First-principles data

alpha-CsCl [Pm-3m]; G0W0 with the Bethe-Salpeter equation (from r2SCAN); calculated optical energy gap from BSE on top of G0W0 7.59 eV; lowest G₀W₀-BSE excitation energy at Q = 0 7.59 eV; calculated E$_{b}$ of the optical-gap exciton 0.81 eV; vs measured: band gap = 8.4 eV (approximate, exciton absorption not clearly separated, optical absorption)
hexagonal Cs$_{2}$LiP [P6$_{3}$/mmc]; r2SCAN+rVV10; magnetic moment 0.0 μB/atom
monoclinic Li$_{3}$CrI$_{6}$ [C2/m]; r2SCAN+rVV10 (remark: the magnetic order is undecided); maximum local magnetic moment 3.10 Bohr magnetons; volume magnetization μ$_{0M}$ 0.12 T; ferromagnetic stabilization energy relative to the lowest competing magnetic order 0.0 meV per magnetic atom
hexagonal CsVF$_{3}$ [P6$_{3}$/mmc], transition: Néel; r2SCAN+U fit to orders; Weiss constant from a fit to ordered spin states -674 K; magnon bandwidth from energy mapping 104 meV; spin-wave speed c from a spin model fitted to the energies of magnetic orderings 42.5 km/s
SrMgZnN2 [Pnma]; HSEsol; heat of formation -0.5 eV/atom
Heusler ScPd$_{2}$Sn [Fm$\bar{3}$m]; r2SCAN; heat of formation -0.9 eV/atom
CeIrSi [P213]; r2SCAN (remark: the magnetic order is undecided); maximum local magnetic moment 0.92 Bohr magnetons; volume magnetization μ$_{0M}$ 0.00 T; magnitude of the spin polarisation P at the Fermi energy 0.0 %; ferromagnetic stabilization energy relative to the lowest competing magnetic order -1 meV per magnetic atom
NaCrTe2 [P-3m1]; r2SCAN+rVV10; ρ$_{calc}$ 5.30 g/cm^3; energy relative to competing phases -52 meV atom⁻¹; energy of cohesion 3.23 eV/atom
LuVB₄ [P6/mmm]; r2SCAN; ρ$_{calc}$ 8.04 g/cm^3; energy relative to competing phases 33 meV atom⁻¹; energy of cohesion 6.40 eV/atom; N(E$_{F}$) 0.17 per eV per atom
monoclinic gold(III) bromide [P2$_{1}$/c]; r2SCAN+rVV10; heat of formation -0.2 eV/atom; vs measured: formation enthalpy = -54 kJ/mol (298 K)
rhombohedral Hf$_{3}$N$_{3}$SeCl [R$\bar{3}$m]; HSE06; calculated E$_{g}$ 1.6 eV
tetragonal PbSnO$_{2}$ [P4mm]; r2SCAN+rVV10; volume per atom 18 Å^3/atom
BaMg2F6 [Fd-3m]; r2SCAN; ρ$_{calc}$ 4.02 g/cm^3; energy relative to competing phases 135 meV atom⁻¹; energy of cohesion 5.02 eV/atom
trigonal Li$_{2}$TcF$_{6}$ [P$\bar{3}$1m]; r2SCAN; heat of formation -2.8 eV/atom
trigonal Rh$_{3}$Pt$_{6}$B [P31m]; r2SCAN; maximum local magnetic moment 0.74 Bohr magnetons; volume magnetization μ$_{0M}$ 0.36 T; magnitude of the spin polarisation P at the Fermi energy 22 %; ferromagnetic stabilization energy relative to the lowest competing magnetic order 12 meV per magnetic atom
trigonal NaCaLuF$_{6}$ [P3]; DD-RSH-CAM with spin-orbit coupling; calculated E$_{g}$ 13.4 eV